| Crystal | Symmetry | Method | Remark | Orientationally averaged effective hole mass (harmonic average) [m₀] |
|---|---|---|---|---|
| In₄MgO₈Zn | F-43m | PBEsol | doubtful | 1.590 |